Simulation summary

Within HSE06 on r²SCAN geometries, an O atom (bonded to 1 In and 2 Zn; 3.59 Å from the defect) at an O vacancy holding two H (charge 0; as two H on metals; the missing O was bonded to 3 Ga; nearest metals Ga at 1.6 Å, Ga at 2.1 Å, Ga at 2.8 Å, Ga at 2.9 Å and Zn at 3.3 Å) in amorphous InGaZnO4 generated with a cooling rate of 3 K/ps (remark: such values missed their lab check; a learned potential made the glass; includes a lasting rearrangement of the glass) is found to have a ¹⁷O quadrupolar coupling constant C_Q of 4.32 MHz.
An O atom (bonded to 2 In, 1 Ga and 1 Zn; 3.33 Å from the defect) at an O vacancy (charge 0; the missing O was bonded to 2 In and 2 Zn; nearest metals Zn at 1.7 Å, In at 1.8 Å, In at 2.5 Å, Zn at 2.6 Å and Zn at 3.5 Å) in amorphous multicomponent oxide with In, Ga and Zn cations in a mole ratio of 1:1:2 was studied in HSE06 on r²SCAN geometries (remark: such values missed their lab check; a learned potential made the glass), where its ¹⁷O quadrupolar coupling constant C_Q equals 5.02 MHz.
Within LAK on r²SCAN geometries, an O atom (bonded to 2 Ga and 2 Zn; 3.25 Å from the defect) at interstitial H (charge +1; as a hydroxyl; nearest metals Ga at 2.4 Å, Zn at 2.6 Å, In at 2.7 Å, Ga at 2.8 Å and In at 2.9 Å) in amorphous multicomponent oxide with In, Ga and Zn cations in a mole ratio of 2:2:1 (remark: such values missed their lab check; a learned potential made the glass) is found to have a ¹⁷O quadrupolar coupling constant C_Q of -2.52 MHz.
An O atom (bonded to 1 In and 2 Ga at 1.84 to 2.33 Å) in amorphous multicomponent oxide with In, Ga and Zn cations in a mole ratio of 4:2:3 (no defects, quench #1) was studied in DFT-r2SCAN (remark: such values missed their lab check; a learned potential made the glass), where its ¹⁷O quadrupolar coupling constant C_Q equals 5.55 MHz and its quadrupolar asymmetry parameter ηQ equals 0.48.
Within DFT-r2SCAN, an O atom (bonded to 1 In and 3 Zn; 2.36 Å from the defect) at interstitial H (charge +1; as a hydroxyl; nearest metals Zn at 2.3 Å, Zn at 2.5 Å, In at 2.6 Å, Zn at 2.9 Å and In at 2.9 Å) in amorphous ternary oxide containing indium and zinc in a mole ratio of 1 to 1 (remark: such values missed their lab check; a learned potential made the glass) is found to have a ¹⁷O quadrupolar coupling constant C_Q of -1.17 MHz and a quadrupolar asymmetry parameter ηQ of 0.42.
Within DFT-r2SCAN, an O atom (bonded to 1 In, 2 Ga and 1 Zn; 2.80 Å from the defect) at interstitial H (charge +1; as a hydroxyl; nearest metals Zn at 2.4 Å, Zn at 2.5 Å, Ga at 2.6 Å, Zn at 2.7 Å and In at 2.7 Å) in amorphous multicomponent oxide with In, Ga and Zn cations in a mole ratio of 1:3:2 (remark: such values missed their lab check; a learned potential made the glass) is found to have a ¹⁷O quadrupolar coupling constant C_Q of 2.55 MHz and a quadrupolar asymmetry parameter ηQ of 0.67.
Within DFT-r2SCAN, an O atom (bonded to 3 In and 1 Ga at 1.85 to 2.36 Å) in amorphous multicomponent oxide with In, Ga and Zn cations in a mole ratio of 2:1:1 (no defects, quench #3) (remark: such values missed their lab check; a learned potential made the glass) is found to have a ¹⁷O quadrupolar coupling constant C_Q of -2.51 MHz and a quadrupolar asymmetry parameter ηQ of 0.11.
Within DFT-r2SCAN, an O atom (bonded to 2 In and 1 Ga; to 3 In and 1 Ga without the defect; 2.72 Å from the defect) at interstitial H (charge -1; as H on metal; nearest metals In at 1.7 Å, In at 2.1 Å, In at 3.1 Å, In at 3.5 Å and Ga at 4.0 Å) in amorphous multicomponent oxide with In, Ga and Zn cations in a mole ratio of 3:1:1 (remark: such values missed their lab check; a learned potential made the glass; usually not the lowest form at this charge; includes a lasting rearrangement of the glass) is found to have a ¹⁷O quadrupolar coupling constant C_Q of 3.17 MHz and a quadrupolar asymmetry parameter ηQ of 0.74.